Compound; Space group; Case; Method; Remark; Result
COOH adsorbed on Mo(110) with an Cl precoverage of 8.9 nm⁻²; -; A = 1.12 nm²; optB88-vdW//rev-vdW-DF2; "the same calculation in rev-vdW-DF2 missed its lab check on clean surfaces; the layer rearranges into a higher form than its reference, and a lower one may exist"; "formation energy referenced to gas-phase H₂O, CH₄ and H₂ 2.07 eV; E_ads − E_ads(clean surface), positive if weaker 1.56 eV"
the aqueous cleavage of the Si-Ge bond of SiH2F-GeH3 (a cluster model of SiGe) by F⁻; -; 3 further explicit waters, etchant at 1 mol/L, associative path; ωB97M-V/SMD//B3LYP-D4; this method missed its lab check; "E_el(reactant complex) − E_el(separated reactants) -19.4 kJ mol⁻¹; electronic energy of formation of the first intermediate (adduct) from the isolated reactants -69.1 kJ mol⁻¹; electronic energy of transition state 2, where the silicon–oxygen bond forms, relative to infinitely separated reactants -26.6 kJ mol⁻¹; E_elec rel. to isolated reactants (2nd intermediate, adduct) -29.2 kJ mol⁻¹; electronic energy of TS3 (Si-Ge bond cleavage) relative to the separated reactants -24.6 kJ mol⁻¹; electronic energy of the third intermediate relative to the separated reactants (with the bond broken and a new group on the center) -42.5 kJ/mol"
wet-etch reaction in which HF in water breaks the Si-Si bond of silicon modeled as a SiH₂(OH)-SiF₃ cluster; -; 3 additional explicit water molecules, 1 M etchant, associative mechanism; LC-ωPBE-D3(BJ)/SMD//B3LYP-D4; "this method missed its lab check; the change with temperature is unreliable"; decadic logarithm of the Eyring–Polanyi rate per bond in s⁻¹ at 80 °C with etchant at 1 mol dm⁻³ 3.7
gaseous Cu(NEtMe); -; -; ωB97M-V//PBE0-D3(BJ); -; ground-state multiplicity 1
the aqueous oxidation of the Si-Si bond of SiHF-Si on an edge of a ten-atom cage cut from silicon and capped with H, as on a (100) face (a cluster model of silicon) by peracetic acid; -; 3 further explicit waters, etchant at 1 mol/L, multistep oxidation; LC-ωPBE-D3(BJ)/SMD//B3LYP-D4; "this method missed its lab check; a structure keeps a stray imaginary mode"; "Δ‡G at 25 °C (greatest increase from the reactants or any preceding local minimum) 86.8 kJ mol⁻¹; decadic logarithm of the Eyring–Polanyi rate per bond in s⁻¹ at 25 °C with etchant at 1 mol dm⁻³ -2.4"
scandium-doped HfO₂ in the polar Pca2_1 phase, Sc on 6.25% of cation sites with compensating V_O on 1.56% of O sites; -; biaxially strained (-2%) (111) film, one Hf₃₀Sc₂O₆₃ special quasi-random supercell, monodomain state, direction 1 the long axis and direction 3 the polar axis, with P measured from fluorite; DFT (LDA); not checked against measurements; "elastic stiffness C44 92 GPa; elastic stiffness C55 101 GPa; elastic stiffness C66 139 GPa"
polar orthorhombic (Pca21) HfO2 with Ti on 6.25% of the cation sites; -; (001) film at -2% biaxial strain, one quasi-random Hf30Ti2O64 cell, single domain, axis 1 the long one and 3 along the polarization as counted from fluorite; DFT (r2SCAN); not checked against measurements; "piezoelectric stress constant e33 -0.64 C/m²; piezoelectric stress constant e31 -1.33 C/m²; piezoelectric stress constant e32 -1.62 C/m²; piezoelectric stress constant e15 -0.15 C/m²; piezoelectric stress constant e24 0.83 C/m²"
RhAl; Pm3̄m; point defect Nᵢ, lowest-energy site, N referenced to NH₃ with H₂ as by-product; r2SCAN+rVV10 on rescaled r2SCAN geometries; not checked against measurements; "solution energy without ZPE correction 3.88 eV; solution energy E_sol with r²SCAN ZPE 3.46 eV"